DFT results

PET-OMat-S+D3(BJ) (machine-learned potential) gives Hf2SnS5Se (P3m1) (remark: without LO-TO splitting) a highest zone-center phonon of 356 cm⁻¹.